baddeleyite (ZrO2), Cl_O–H_i pair, charge +1, spin 1/2, on the O site with 3 Zr at a mean 2.09 Å, about C1 symmetry, nucleus: Zr with 6 O at 2.11 to 2.27 Å and 1 Cl at 2.44 Å, with the most spin
functional: r2SCAN on HSE06 geometries
remark: hardly checked against measurements for such a metal; this charge is never the stable one; much of the isotropic part may be the PAW potential's error; the isotropic part is numerically unsure by about 3 MHz; the orbital term is left out, and may be large; the isotropic part lacks core polarization; in a test radical the isotropic part was over 25% off the all-electron value
⁹¹Zr isotropic hyperfine coupling constant: 70.1 MHz